- ALD surface step MoOCl₃* + B* → MoOCl₂* + BCl* on Mo(110) with 23.2 nm⁻² of preadsorbed B, slab cell with a surface area of 1.12 nm²: harmonic transition-state theory on optB88-vdW//rev-vdW-DF2 (remark: the same calculation in rev-vdW-DF2 missed its lab check on clean surfaces' barriers; may be too fast, as any rise to the separated fragments isn't counted) log10 of the forward rate constant in s⁻¹ at 200 °C, per site at unit coverages 5.0, log10 of the forward rate constant in s⁻¹ at 300 °C, per site at unit coverages 6.4, log10 of the forward rate constant in s⁻¹ at 400 °C, per site at unit coverages 7.5
- HCOOH(ads) → CHOH(ads) + O(ads) on MeCp-covered Ru(0001) (1.9 MeCp/nm²), slab cell with a surface area of 1.59 nm²: harmonic transition-state theory on RPBE//rev-vdW-DF2 log10 of the forward rate constant in s⁻¹ at 200 °C 2.2, log10 of the forward rate constant in s⁻¹ at 300 °C 3.9, log10 of the forward rate constant in s⁻¹ at 400 °C 5.2
- reaction IrCp(CO)2* + O* → IrCp(CO)* + CO2* on Ir(111) precovered with 5.0 O per nm², slab cell with a surface area of 1.61 nm²: harmonic transition-state theory on rev-vdW-DF2 (remark: this method missed its lab check on clean surfaces' barriers; an adsorbate's ring lies on the surface, and has nearly left its metal; may be too fast, as any rise to the separated fragments isn't counted) log10 of the forward rate constant in s⁻¹ at 200 °C, per site at unit coverages -3.9, log10 of the forward rate constant in s⁻¹ at 300 °C, per site at unit coverages -0.8, log10 of the forward rate constant in s⁻¹ at 400 °C, per site at unit coverages 1.3
- reaction Rh(hfac)(CO)2* → Rh(CO)2* + hfac* on Rh(211) precovered with 5.6 CO per nm², 1.78 nm² cell, hfac: hexafluoroacetylacetonate: harmonic transition-state theory on RPBE//rev-vdW-DF2 (remark: the barrier may be too high, as the path starts above the reactants' lowest state; DFT didn't follow the whole path; may be too fast, as any rise to the separated fragments isn't counted; the reactant is unbound in this method, so this means little) log10 of the forward rate constant in s⁻¹ at 200 °C 0.8, log10 of the forward rate constant in s⁻¹ at 300 °C 3.0, log10 of the forward rate constant in s⁻¹ at 400 °C 4.6
- reaction CoCp(CO)2* → CoCp(CO)* + CO* on Si-terminated CoSi2(111) precovered with 6.1 I per nm², slab cell with a surface area of 1.49 nm²: harmonic transition-state theory on rev-vdW-DF2 (remark: this method missed its lab check on clean surfaces' barriers; the layer rearranges into a higher form than its reference, and a lower one may exist; the search may have missed a lower arrangement of the layer; may be too fast, as any rise to the separated fragments isn't counted) log10 of the forward rate constant in s⁻¹ at 200 °C -4.2, log10 of the forward rate constant in s⁻¹ at 300 °C -1.8, log10 of the forward rate constant in s⁻¹ at 400 °C -0.2, log10(sr) at 300 °C, with sr the reactive sticking coefficient without blocking by the layer -14.6
- reaction Si3H8* → SiH3SiH2* + SiH3* on Ni/Si-terminated NiSi(111) precovered with 1.9 dmap per nm², 1.54 nm² cell, dmap: 1-dimethylamino-2-propoxide: harmonic transition-state theory on RPBE//rev-vdW-DF2 (remark: an adsorbed state may be short-lived; it may split as it lands; the layer has a lower arrangement that the search missed; getting through the layer probably has a higher barrier; only an estimate, as no saddle converged; the reactant is unbound in this method, so this means little) log10 of the forward rate constant in s⁻¹ at 200 °C -5.4, log10 of the forward rate constant in s⁻¹ at 300 °C -2.6, log10 of the forward rate constant in s⁻¹ at 400 °C -0.7
- the reaction CH2CH2NCH2* → C2H4* + CH2N* on Al-terminated Ni2Al3(10-11): harmonic transition-state theory on optB88-vdW//rev-vdW-DF2 (remark: the same calculation in rev-vdW-DF2 missed its lab check on barriers) log10 of the forward rate constant in s⁻¹ at 200 °C 4.9, log10 of the forward rate constant in s⁻¹ at 300 °C 6.5, log10 of the forward rate constant in s⁻¹ at 400 °C 7.6, 300 °C reverse rate constant per site at unit coverages, log10(k/s⁻¹) -2.5
- CoH(PF₃)₄* dissociation into CoH(PF₃)₃* and PF₃* on Co(0001): harmonic transition-state theory on optB88-vdW//rev-vdW-DF2 (remark: the same calculation in rev-vdW-DF2 missed its lab check on barriers; it probably has a faster way to split; the saddle is mainly another motion than the bond's breaking) log10 of the forward rate constant in s⁻¹ at 200 °C 6.8, log10 of the forward rate constant in s⁻¹ at 300 °C 7.7, log10 of the forward rate constant in s⁻¹ at 400 °C 8.4, 300 °C reverse rate constant per site at unit coverages, log10(k/s⁻¹) -10.9, common logarithm of the reaction probability per molecule striking the surface from the gas at 300 °C -3.4
- dissociation of surface-bound cyclo[CH₂CH₂CH₂CH₂CH] into cyclo[CH₂CH₂CH₂CHCH]* and H* on NiAl(100) terminated by Al: harmonic transition-state theory on rev-vdW-DF2 (remark: this method missed its lab check on barriers) log10 of the forward rate constant in s⁻¹ at 200 °C 4.4, log10 of the forward rate constant in s⁻¹ at 300 °C 5.9, log10 of the forward rate constant in s⁻¹ at 400 °C 7.0, 300 °C reverse rate constant per site at unit coverages, log10(k/s⁻¹) 1.1
- reaction ScCp2Cl* → ScCpCl* + (Cp)* on Al/Sc-terminated Al3Sc(111) precovered with 5.4 C2H5 per nm², slab cell with a surface area of 2.03 nm²: harmonic transition-state theory on rev-vdW-DF2 (remark: this method missed its lab check on clean surfaces' barriers; the layer rearranges into a higher form than its reference, and a lower one may exist; may be too fast, as any rise to the separated fragments isn't counted; DFT didn't follow the whole path) log10 of the forward rate constant in s⁻¹ at 200 °C -16.6, log10 of the forward rate constant in s⁻¹ at 300 °C -11.4, log10 of the forward rate constant in s⁻¹ at 400 °C -7.8, log10(sr) at 300 °C, with sr the reactive sticking coefficient without blocking by the layer -23.6
- the reaction TiCl4* + Al* → TiCl3* + AlCl* on Al-terminated Al3Ti(110) precovered with 17.1 Al per nm², 1.4 nm² cell: harmonic transition-state theory on RPBE//rev-vdW-DF2 (remark: includes a transfer of charge that depends on the cell, and is probably overstated; the surface itself rearranges; the layer rearranges into a higher form than its reference, and a lower one may exist; the path may rise further; only an estimate, as no saddle converged; may be too fast, as any rise to the separated fragments isn't counted) log10 of the forward rate constant in s⁻¹ at 200 °C, per site at unit coverages 13.0, log10 of the forward rate constant in s⁻¹ at 300 °C, per site at unit coverages 13.1, log10 of the forward rate constant in s⁻¹ at 400 °C, per site at unit coverages 13.1
- the reaction MoF6* → MoF5* + F* on Si-terminated tetragonal MoSi2(112) precovered with 7.3 F per nm², 1.24 nm² cell: harmonic transition-state theory on RPBE//rev-vdW-DF2 (remark: the surface itself rearranges; the layer rearranges into a higher form than its reference, and a lower one may exist; may include a further rebuilding of the surface; the saddle is mainly another motion than the bond's breaking; may be too fast, as any rise to the separated fragments isn't counted) log10 of the forward rate constant in s⁻¹ at 200 °C 5.5, log10 of the forward rate constant in s⁻¹ at 300 °C 6.7, log10 of the forward rate constant in s⁻¹ at 400 °C 7.6